Crystal & Symmetry & Method & Result \\
\hline
rhombohedral Br3KSr & R-3 & r2SCAN+rVV10 & m* of holes parallel to the (001) plane 9.5 m_0; hole eff. mass (c direction) 3.7 m_0 \\
orthorhombic PbSe3Sr2 & Immm & r2SCAN+rVV10 & hole mass along the b-axis 0.17 m_0; hole eff. mass (c direction) 3.3 m_0; hole effective mass along [100] 9.2 m_0 \\
trigonal AgCl6MoNa & P-31c & r2SCAN+U & m* of holes parallel to the (001) plane 3.2 m_0; hole eff. mass (c direction) 1.5 m_0 \\
ε-S3Tm2 & - & DFT (r2SCAN) & m* of holes parallel to the (001) plane 1.2 m_0; hole eff. mass (c direction) 1.2 m_0 \\